| compound | space group | case | theory | work function φ [eV] |
|---|---|---|---|---|
| trigonal MoW₂(101̄0) surface | P3̄m1 | film thickness 7.7 Å | LDA | 4.19 |